Simulation summary

formula & space group & method & result & lab value \\
\hline
GdGaAl intermetallic & P63/mmc & r²SCAN & mean atomic volume 21.7 A^3/atom & - \\
Co3O4 (cobalt oxide) & I-4 & r2SCAN+U & mass density 4.34 g/cc; decomposition energy ΔEd (compound minus competing phases) 269 meV atom⁻¹ & Co3O4 (Fd-3m): density = 6.07 g/cm³ (288 to 298 K) \\
BiPbO2F & P4/nmm & optB86b-vdW & mass density 9.00 g/cc & - \\
Ca2H(BH4)3 & Cm & QSGW & Eg^dir (QSGW) 8.76 eV & - \\
Co3Fe6Ga3O16 & Pm & r2SCAN+U & calculated band gap 0.71 eV & - \\
LaWN3 & Pna21 & r2SCANh & mean atomic volume 12.9 A^3/atom & - \\
Rb2FeI4 (rubidium iron iodide) & P21 & r2SCAN+rVV10 & heat of formation -1.13 eV/atom & - \\
Ti2TaB6 (titanium tantalum boride) & R-3m & r²SCAN & heat of formation -1.01 eV/atom & - \\